First-principles data

aqueous cleavage of the Si-Si bond of SiF₂-Si on an edge of a ten-atom silicon cage capped with H, as on a (100) face (a cluster model of silicon), by F⁻ with NH₄⁺, 3 additional explicit water molecules, 1 M preassociated etchant, associative pathway / r²SCAN-D4/SMD//B3LYP-D4 (remark: this method missed its lab check; no saddle was found, so a constrained structure stands in for it; in ωB97M-V/SMD it lies below a neighboring minimum, so is no barrier from that side) / Gibbs free energy ΔG at 25 °C of the second transition state, in which the Si–Si bond breaks, referenced to infinitely separated reactants: 37.0 kJ/mol
amorphous InGaZnO_x (In/Ga/Zn molar ratio 3/1/1), O atom (bonded to 3 In; 2.79 Å from the defect) at an O vacancy holding one H (charge -1; as H on metal; the missing O was bonded to 2 In, 1 Ga and 1 Zn; nearest metals Zn at 2.0 Å, Ga at 2.1 Å, In at 2.3 Å, In at 2.5 Å and In at 3.2 Å) / LAK on r²SCAN geometries (remark: such values missed their lab check; a learned potential made the glass; it may ionize in a larger cell; metals trap two of the electrons, and in HSE06 such forms are almost never as stable as charge +1) / nuclear quadrupole coupling constant C_Q of ¹⁷O: 5.20 MHz
Ga-Zn-O in the amorphous phase (Ga:Zn at. ratio 1:5), O atom (bonded to 4 Zn; 2.95 Å from the defect) at an O vacancy with one H 2.1 Å away (charge -1; as H on metal; the missing O was bonded to 1 Ga and 2 Zn; the metals nearest to the vacant site are Ga at 1.4 Å, Zn at 1.7 Å, Zn at 1.7 Å, Zn at 2.9 Å and Ga at 3.2 Å) / LAK on r²SCAN geometries (remark: such values missed their lab check; a learned potential made the glass; metals trap two of the electrons, and in HSE06 such forms are almost never as stable as charge +1) / nuclear quadrupole coupling constant C_Q of ¹⁷O: 2.90 MHz
cubic diamond (C), Mn on C's site, charge 0, spin 1/2, about D2d symmetry, nucleus: C with 3 C at 1.51 Å and 1 Mn at 1.76 Å, 1.76 Å from the atom with the most spin, mean of 4 alike / HSE / smallest-magnitude principal value of the ¹³C hyperfine tensor: -22.8 MHz / principal ¹³C hyperfine coupling constant of intermediate magnitude: -23.5 MHz / largest-magnitude principal value of the ¹³C hyperfine tensor: -28.4 MHz / core contribution to A_iso(¹³C): 6.85 MHz
alpha-Al2O3 [R-3c], Ga on Al's site next to Hf on Al's site, in its lowest form at each charge / DD-r²SCAN (remark: not checked against measurements) / lowest principal elastic dipole moment at charge -1 and E_F = E_v (positive sign: defect expands the lattice): 24.6 eV / elastic dipole P_mid (intermediate eigenvalue, positive for outward expansion of the crystal), charge -1, E_F = VBM: 43.5 eV / largest principal elastic dipole component, q = -1, Fermi level referenced to and set at the VBM (positive sign for lattice dilation): 43.5 eV
shorted metal-ferroelectric-metal structure of Pca2_1 HfO₂(001) with Mo(110) as top and bottom electrodes, 8 cation planes thick, bcc Mo strained to fit the film, abrupt single-domain model, polarization counted from cubic fluorite, with 1/2 O added and 1/2 H added for each outermost cation at its top interface, polarized toward the top interface, at the interface that the polarization points toward / r²SCAN+rVV10 (remark: not checked against measurements) / signed distance from the film's outermost cation plane to its outermost oxygen atom (outward positive): 1.31 Å
tetragonal Ru₂Al₃ [I4/mmm], substrate-free layer, 1.86 nm thick, parallel to the (101) plane, atomic layers: 31, termination: Al on both faces, as-cut spacing to next Al layer: 0.58 Å, temperature: 300 K, transport direction: [010] / r²SCAN (remark: not checked against measurements) / ballistic conductance divided by width (G_b/W): 12.5 G₀/nm / ballistic conductance normalised to cross-sectional area: 0.520 ×10¹⁵ S/m² / specific ballistic conductance (G/A) divided by its bulk value: 1.07 / (σ/τ)/(σ/τ)_bulk at equal constant τ: 0.754
single Al adatom on monolayer WS₂ under 3% of biaxial tension / rev-vdW-DF2 (remark: the same calculation in r2SCAN+rVV10 missed its lab check on barriers) / hopping barrier along the easiest diffusion direction: 0.246 eV
α-cristobalite SiO2(101) with 4.9 single silanols per nm², band of the symmetric C-H stretch of CH3 bonded to Si (3 modes per cell) at the reacting site before the step O-SiMe3* + BCl3 → O-BCl2* + SiMe3Cl (earlier: SiMe3(NMe2) binds at O-H and loses NMe2 as HNMe2), 1.6 nm² cell / GGA-PBEsol (remark: not checked against measurements; rough, from few k-points) / absolute IR intensity A per cell (E ∥ surface, both directions summed): 7.0 km/mol
all-amorphous HfO₂-on-InGa₃Zn₂O₈ stack, Ga atom (bonded to 3 O at 1.83 to 1.84 Å and 1 N at 1.87 Å; bonded to the added N; 6.8 Å into the amorphous InGa3Zn2O8 from the interface) at N on O's site with added H (charge 0; 4.9 Å into the amorphous InGa3Zn2O8 from the interface) in a stack / r²SCAN ΔSCF on HSE06 geometries (remark: atoms' shifts narrowly missed their lab check; one small model of the interface; includes a wider rearrangement of the stack) / Ga 2p chemical shift relative to the same atom in the absence of the defect: -0.68 eV
amorphous In-Zn oxide (In:Zn = 1:3), In atom (bonded to 5 O; 3.80 Å from the defect) at interstitial H (charge -1; as H on metal; nearest metals Zn at 1.6 Å, Zn at 2.4 Å, Zn at 2.4 Å, Zn at 2.7 Å and Zn at 3.2 Å) / r²SCAN (remark: such values missed their lab check, which had only other elements; a learned potential made the glass; usually not the lowest form at this charge; includes a lasting rearrangement of the glass; the sign means little, as η is near 1) / ¹¹⁵In quadrupolar coupling constant C_Q: 335 MHz / quadrupolar asymmetry parameter η_Q: 0.97
monoclinic HfO2 [P21/c], La on Hf's site next to Nb on Hf's site, in its lowest form at each charge / HSE (remark: the supercell may bias an open shell's anisotropy; not checked against measurements) / lowest principal elastic dipole moment at charge +1 and E_F = E_v (positive sign: defect expands the lattice): 7.2 eV / elastic dipole P_mid (intermediate eigenvalue, positive for outward expansion of the crystal), charge +1, E_F = VBM: 17.1 eV / largest principal elastic dipole component, q = +1, Fermi level referenced to and set at the VBM (positive sign for lattice dilation): 22.7 eV
PtAl2 [Fm-3m], B trapped at a vacancy of Pt, B next to 8 Al, including the vacancy's formation, B taken from B2H6 with release of H2, removed Pt referred to the pure element / PBEsol on rescaled r²SCAN geometries (remark: not checked against measurements) / solution energy without ZPE correction: 2.63 eV / energy of dissolution (r2SCAN ZPVE included): 2.27 eV
monoclinic gallium sesquioxide, In_Ga-Fe_Ga complex, S = 5/2 center of charge 0 and roughly C1 symmetry, on one Ga site coordinated by 6 O at 2.00 Å on average and another by 6 O at 2.00 Å on average / HSE / total spin population on the Fe atoms: 4.31 electrons / total spin population on the Ga atoms: 0.04 electrons / total spin population on the In atoms: 0.00 electrons / total spin population on the O atoms: 0.66 electrons
interface between Si₄O₅N₂ and Si(001), Si dangling bond (backed by three Si, a centre of the Pb family) near the interface, 0.9 Å into the Si from interface 1, total charge -1, reaction: Si-H → bare Si + H in a nearby bond / HISS (remark: one path at one site in one model; an end point may not be fully relaxed; more than one step, with one saddle converged; the path dips below its end; the products have a lower arrangement; the same calculation in HSE06 missed its lab check) / back-reaction barrier, E_b,rev: 0.39 eV
Cu2O [Pn-3m], Cl on O's site next to interstitial H, charge -2, atom: Cu with 1 H at 1.76 Å, 1 O at 2.04 Å and 4 Cu at 2.45 to 2.64 Å, 1.4 Å from the defect / PBEsol ΔSCF on r²SCAN geometries (remark: such values missed their lab check, which had only other elements) / change in copper 2p binding energy from its perfect-crystal value: -0.92 eV
LiF(100) surface, ligand transfer F* + AlF(CH3)2 → CH3* + AlF2(CH3), which hands CH3 to a top Li atom (originally bonded to 5 F), 1.18 nm² slab cell / r²SCAN+rVV10 (remark: this method missed its lab check on barriers; no saddle was found) / E_a from the adsorbed state: 3.23 eV
rhombohedral aluminium trifluoride, Mnᵢ, chemical potentials referenced to the elemental phases / r²SCAN with HSE06 band edges (remark: a lower state may be missing; an unsure finite-size correction; not checked against measurements) / defect formation energy at mid-gap: 0.61 eV / energetically most favorable charge state, Fermi level halfway between VBM and CBM: 2 e
Mg-doped Σ3 (111)[11̄0] coherent twin grain boundary of fcc Ir, segregant areal density 1.3 nm^-2 / r²SCAN (remark: this method missed its lab check) / energy change on moving the solute from its most stable bulk Ir site to the most stable segregation site (negative if bound): -0.19 eV
gaseous CO2, name: carbon dioxide / G0W0@ωB97X-D3(BJ)//ωB97X-D3(BJ) (remark: not checked against measurements) / ionization energy of occupied level 5, counted from the highest, degenerate levels grouped: 34.3 eV / ionization energy of occupied level 6, counted from the highest, degenerate levels grouped: 35.9 eV
F-modified Al(100) (9.4 F nm⁻² added to the bare surface), recoil ejection of AlF from the surface, AlF given 10.63 eV along the outward surface normal as one unit, bound by 4 Al-F bonds, Al 2.09 Å beneath the top atom, 1.27 nm² cell, T = 0 K, one MD run, leaving fragment counted as the kicked atoms and any ligands that stayed on them, without those that detached / r²SCAN molecular dynamics (remark: may be off, as the trajectory didn't conserve energy well) / perpendicular kinetic energy of the ejecting fragment, t = 93.62 fs: 1.39 eV / perpendicular kinetic energy of the ejecting fragment, t = 117.09 fs: 0.74 eV / perpendicular kinetic energy of the ejecting fragment, t = 146.97 fs: 0.92 eV / perpendicular kinetic energy of the ejecting fragment, t = 177.29 fs: 0.35 eV / perpendicular kinetic energy of the ejecting fragment, t = 209.41 fs: 0.31 eV / perpendicular kinetic energy of the ejecting fragment, t = 268.2 fs: 0.08 eV
amorphous SiOCN with 11 at.% H (Si₄₀O₄₀N₁₈C₁₀H₁₄ model), reaction Si-N + HBr → Si-Br + H-N of one molecule with one Si-N bond, lowest value found among bonds of this type / r²SCAN+rVV10 (remark: this method missed its lab check on reaction energies; the glass is a bond-switching model) / ΔE_rxn (vs. free molecule + empty glass, negative = favourable): -0.98 eV
TiO₂:Be,Sb (rutile, 1 Be_Ti + 2 Sb_Ti in 16 f.u.), lowest-energy configuration in the search, zero-stress geometry, symmetry P1, a ≤ b along the parent rutile axes / GGA-PBEsol (remark: the same calculation in r2SCAN+rVV10 missed its lab check; the rutile cell is partly reconstructed; the rutile cell can't hold a distortion that may lower it; the cell is polar, so this may be a frozen ferroelectric's response; undoped rutile TiO2 comes out much too soft) / soft-mode frequency ω_s in the a direction: 73 cm^-1 / soft-mode frequency (E ∥ b): 73 cm^-1 / frequency of the c-polarised soft phonon: 61 cm^-1 / relative contribution of the soft mode to the lattice dielectric constant along a: 0.32 / soft-mode fraction of the ionic dielectric constant along b: 0.31 / soft-mode fraction of the ionic dielectric constant along c: 0.60
cubic elemental tantalum [Im3̄m], He bound to a monovacancy, He coordinated by 14 Ta / r²SCAN+rVV10 on rescaled r²SCAN geometries (remark: not checked against measurements) / E_b of interstitial He to the vacancy (no ZPE, E_b > 0 for attraction): 1.50 eV / zero-point-corrected vacancy binding energy E_bind of interstitial He (ZPE from r2SCAN, positive when binding is favorable): 1.54 eV